First-principles data

MnCu6La4S10 in No. 2 / r²SCAN / per cent change in a-axis length for a unit-cell volume change of 1 per cent 0.49 / percent change in lattice parameter b per 1% change in volume 0.21 / linear strain along c (%) per 1% increase in volume 0.30